First-principles data

When FeCaPb2O4 (space group Pmmm) is calculated with DFT-PBE, the electronic density of states near the Fermi level (within about 0.2 eV) is 0.246 states/eV per atom, the spin polarisation near the Fermi level is -49.83 % and the largest single-site spin moment (m_max) is 3.104 Bohr magnetons.